- an As vacancy with added H near the interface of Al2O3 on cation-terminated In0.5Ga0.5As(001), 7.9 Å into the In0.5Ga0.5As from interface 1, the upper cation-terminated (001) face of In0.5Ga0.5As against Al2O3: DFT (r2SCAN) (remark: one site in one model; this method missed its lab check) bond length Ga-H (q = 0) 1.566 Å, harmonic Ga–H stretching wavenumber in charge state 0 1845 cm-1, Ga-H stretching-mode wavenumber including anharmonicity, charge state 0 1765 cm-1, harmonic Ga–deuterium stretch wavenumber, q = 0 1314 cm-1, anharmonic Ga-D LVM wavenumber, q = 0 1274 cm-1